First-principles data

r2SCAN meta-GGA run on monoclinic silicon pyrophosphate, (001) slab, terminated by O over P finished: surface energy γ = 0.8 J m-2
HSE06 hybrid DFT run on cubic yttria, Al-for-Y substitution neighboring a F-for-O substitution (AlY–FO) finished: magnetic moment (q = +2) = 1 μB, magnetic moment (q = +1) = 0 μB, magnetic moment (q = 0) = 1 μB, magnetic moment (q = -1) = 0 μB
HSE06 hybrid DFT run on BiCuMgS3 (space group P21/m), (10-1) surface, ending in Bi over S, from the bulk band edges finished: ionization potential (IP) = 4.2 eV
r2SCAN+rVV10 run on K₆ZnBi₅ (space group Pmmn, orthorhombic), (001) slab, terminated by 2 Bi over K finished: average surface stress (fxx + fyy)/2 (positive in tension) = -0.2 N/m
HSE06 hybrid DFT run on wurtzite AlN (space group P63mc), S on N's site next to interstitial N (remark: S_N–N_i(+4) has rearranged away from the named sites; S_N–N_i(+4) may not be converged) finished: metastable transition level ε(4+/3+) measured from the VBM = 1.61 eV, metastable transition level ε(4+/3+) measured down from the CBM = 3.98 eV
r2SCAN with HSE06 band edges run on orthorhombic BeSiN2 (space group Pna21), C on N's site, site 4a at 0.08 0.62 0.37, in the growth that favours it most finished: E_f(q = +1, EF = E_VBM) = 1.71 eV, E_f(q = 0, EF = E_VBM) = 2.53 eV, E_f(q = -1, EF = E_VBM) = 4.77 eV
r2SCAN+U run on Ca₅VO₆ (space group C2/m, monoclinic), (101̄) slab, terminated by Ca₅VO₆ over Ca₅VO₆, from the bulk band edges finished: ionization potential (IP) = 2.2 eV
r2SCAN meta-GGA run on Pr2Ti2O5S2 (space group I4/mmm), (107) surface, ending in S over PrO, Ti, S, O, O, O, PrO and Ti finished: outward relaxation of surface S atoms relative to the slab center = -0.49 angstrom
r2SCAN with HSE06 band edges run on beta-silver metavanadate (space group Cm, monoclinic), O self-interstitial (Oᵢ) finished: number of unpaired electrons (q = +1) = 1, number of unpaired electrons (q = 0) = 0.00, number of unpaired electrons (q = -2) = 0.00
r2SCAN meta-GGA run on LaCoGe₂ (space group Cmcm, orthorhombic), neutral Co vacancy (VCo), cobalt-rich environment finished: ΔEf = 0.5 eV
r2SCAN+U run on manganese(II) arsenate (space group P2₁/c, monoclinic), (104̄) slab, terminated by half a plane of O over half a plane of O and O finished: outward relaxation of surface O atoms relative to the slab center = -0.22 angstrom
r2SCAN+rVV10 run on PbPo (space group Fm-3m), (110) surface, ending in half a plane of PbPo over PbPo, from the bulk band edges finished: ionization potential (IP) = 4.7 eV
r2SCAN with HSE06 band edges run on zircon-type calcium chromate, Dy-for-Ca substitution (DyCa) (remark: further charges may be stable; Its formation energy is below zero at every Fermi level, so either the crystal takes up this defect in bulk, or a competing phase that would limit it isn't listed) finished: zero-phonon line energy E_ZPL for capture of a hole by the defect with charge 0 = 2.57 eV, Franck-Condon shift dFC for capture of a hole by a center of charge 0 = 0.84 eV, mean energy of the phonons coupled to hole capture by a centre of charge 0 = 82 meV, lower bound on the HR factor for hole capture at charge 0 = 10.3, classical hole capture barrier (q = 0) = 0.88 eV, vertical emission energy for radiative hole capture by the 0 state = 1.72 eV
HSE06 hybrid DFT run on KPdPS₄ (space group P4₂/mnm, tetragonal), (001) slab, terminated by half a plane of K over S, from the bulk band edges finished: ionization potential (IP) = 4.8 eV
DD-RSH-CAM run on Ba₂CaAl₂P₄ (space group C2/m, monoclinic), La-for-Ba substitution (LaBa) finished: transition level ε(+/0) measured from the VBM = 1.11 eV, transition level ε(+/0) measured down from the CBM = 0.02 eV
r2SCAN meta-GGA run on Ba₂LaBiO₆ (space group C2/m, monoclinic), excess electron self-trapped as a small polaron finished: stabilisation energy of the self-trapped state = 0.39 eV, Ec − Et = 1.39 eV, energy cost of the lattice distortion = 1.00 eV
r2SCAN meta-GGA run on AgVTeO5 (space group P21/c), (011) surface, ending in AgO over Te and O, from the bulk band edges finished: ionization potential (IP) = 5.8 eV
r2SCAN with HSE06 band edges run on Sr2BiV3O11 (space group P-1), Si on V's site, site 2i at 0.37 0.58 0.24 (remark: further charges may be stable) finished: zero-phonon line for electron capture in charge state 0 = 2.79 eV, lattice relaxation energy for electron capture by the 0 charge state = 1.25 eV, avg. phonon energy (e⁻ capture at q = 0) = 63 meV, classical nonradiative multiphonon (NMP) barrier for electron capture in charge state 0 = 0.47 eV, vertical emission energy for radiative electron capture by the 0 state = 1.54 eV, emission linewidth at room temperature for electron capture by the 0 charge state = 0.72 eV
r2SCAN meta-GGA run on Gd0.25Ho0.75TaO4 (space group P2/c), random alloy finished: enthalpy of mixing = 1.1 meV per atom, mixing enthalpy interaction parameter = 0.037 eV per shared site, net spin magnetic moment excluding Ho 4f moments = 0.00 μB per atom, density ρ = 9.24 g/cm3, relative volume deviation from Vegard's law = 0.0 %
HSE06 hybrid DFT run on MgF2 (space group Pbcn), interstitial Mg (remark: further charges may be stable) finished: transition level ε(2+/+) measured from the VBM = 8.41 eV, transition level ε(2+/+) measured down from the CBM = 1.25 eV
HSE06 hybrid DFT run on Hg₂Cd₂ZnSe₅ (space group I4̄m2, tetragonal), (001) slab, terminated by half a plane of Hg over Se and Cd, from the bulk band edges finished: electron affinity χ = 4.9 eV
r2SCAN+rVV10 with HSE06 band edges run on Cs₂LiScCl₆ (space group R3̄m, rhombohedral), Cl self-interstitial (Clᵢ) finished: zero-phonon line for electron capture in charge state 0 = 3.47 eV, lattice relaxation energy for electron capture by the 0 charge state = 1.39 eV, avg. phonon energy (e⁻ capture at q = 0) = 30 meV, lower bound to the Huang-Rhys S factor for electron capture at a centre in charge state 0 = 45.5, classical nonradiative multiphonon (NMP) barrier for electron capture in charge state 0 = 0.79 eV, vertical emission energy for radiative electron capture by the 0 state = 2.09 eV
r2SCAN+rVV10 with HSE06 band edges run on zirconium molybdate (space group C2/m, monoclinic), N-for-O substitution (NO), site multiplicity 4, Wyckoff letter i, coordinates 0.39, 0, 0.63 (remark: further charges may be stable) finished: emission linewidth at room temperature for electron capture by the 0 charge state = 0.77 eV
r2SCAN with HSE06 band edges run on F6PdZn (space group R-3), terbium atom occupying a palladium lattice site (remark: further charges may be stable) finished: zero-phonon line for electron capture in charge state 0 = 2.73 eV, lattice relaxation energy for electron capture by the 0 charge state = 1.20 eV, avg. phonon energy (e⁻ capture at q = 0) = 31 meV, lower bound to the Huang-Rhys S factor for electron capture at a centre in charge state 0 = 38.4, classical nonradiative multiphonon (NMP) barrier for electron capture in charge state 0 = 0.49 eV, vertical emission energy for radiative electron capture by the 0 state = 1.54 eV
HSE06 hybrid DFT run on m-zirconium dioxide, Ca-for-Zr substitution neighboring interstitial H (Ca_Zr–Hᵢ) finished: transition level ε(-/3-) measured from the VBM = 4.46 eV, transition level ε(-/3-) measured down from the CBM = 0.74 eV
r2SCAN with HSE06 band edges run on CuGa3As2Se2 (space group P-4m2), F on Se's site finished: transition level ε(+/-) measured from the VBM = 0.81 eV, transition level ε(+/-) measured down from the CBM = 0.16 eV
DD-RSH-CAM run on beta-Ca₃Al₂N₄, N vacancy (VN), Wyckoff position 8f (0.16, 0.07, 0.58) (remark: further charges may be stable) finished: transition level ε(3+/2+) measured from the VBM = 0.84 eV, transition level ε(3+/2+) measured down from the CBM = 3.65 eV, transition level ε(2+/+) measured from the VBM = 1.48 eV, transition level ε(2+/+) measured down from the CBM = 3.01 eV
r2SCAN+U run on CaFe₅O₇ (space group Cmcm, orthorhombic), (001) slab, terminated by Fe over O, from the bulk band edges finished: electron affinity χ = 4.1 eV
HSE06 hybrid DFT run on Ba2DySbO6 (space group Fm-3m), W on Sb's site (remark: 4f levels left out) finished: transition level ε(+/0) measured from the VBM = 3.74 eV, transition level ε(+/0) measured down from the CBM = 1.90 eV, transition level ε(0/-) measured from the VBM = 4.33 eV, transition level ε(0/-) measured down from the CBM = 1.30 eV, transition level ε(-/2-) measured from the VBM = 4.88 eV, transition level ε(-/2-) measured down from the CBM = 0.76 eV
r2SCAN+rVV10 with HSE06 band edges run on HgCd₃Te₄ (space group P4̄m2, tetragonal), Hg vacancy (VHg) finished: number of unpaired electrons (q = 0) = 0.00, number of unpaired electrons (q = -1) = 1, number of unpaired electrons (q = -2) = 0.00
PBE0 run on monoclinic gallium(III) oxide, Ca-for-Ga substitution neighboring the Ga vacancy (CaGa–VGa) (remark: Ca_Ga–v_Ga(0) can rearrange into a lower defect; Ca_Ga–v_Ga can rearrange into a lower defect) finished: transition level ε(0/-) measured from the VBM = 2.06 eV
r2SCAN meta-GGA run on Y₂MnZnC (space group P4/mmm, tetragonal), (001) slab, terminated by MnZn over Y₂C finished: electron work function = 3.9 eV